| Compound | Symmetry | Method | Result |
|---|---|---|---|
| Mn2O(PO4)2 | Pnma | r²SCAN+U | mean Mn Bader volume 6.8 Å^3; mean P Bader volume 2.8 Å^3; mean O Bader volume 14.9 Å^3 |
| MgSn2Se4 (magnesium tin selenide) | C2 | r²SCAN+rVV10 | mean Mg Bader volume 7.0 Å^3; mean Sn Bader volume 22.9 Å^3; mean Se Bader volume 37.9 Å^3 |
| LiBaCl3 (lithium barium chloride) | Pm-3m | r2SCAN | mean Li Bader volume 3.2 Å^3; mean Ba Bader volume 27.3 Å^3; mean Cl Bader volume 28.2 Å^3 |
| Ta4W3Mn | P4/mmm | r2SCAN | mean Ta Bader volume 14.8 Å^3; mean W Bader volume 18.7 Å^3; mean Mn Bader volume 14.5 Å^3 |
| Rb2MgNiF6 | P4/mmm | r²SCAN+U | mean Rb Bader volume 20.9 Å^3; mean Mg Bader volume 4.6 Å^3; mean Ni Bader volume 8.8 Å^3; mean F Bader volume 13.2 Å^3 |
| Zr3Ti2Pt3 | P63/mcm | r2SCAN | mean Zr Bader volume 16.0 Å^3; mean Ti Bader volume 10.4 Å^3; mean Pt Bader volume 26.2 Å^3 |
| Ba2ZrO4 (barium zirconium oxide) | Pbam | r2SCAN | mean Ba Bader volume 23.2 Å^3; mean Zr Bader volume 10.8 Å^3; mean O Bader volume 15.4 Å^3 |
| AgCuPO4 | P21/c | r2SCAN | mean Ag Bader volume 17.7 Å^3; mean Cu Bader volume 10.3 Å^3; mean P Bader volume 2.8 Å^3; mean O Bader volume 12.8 Å^3 |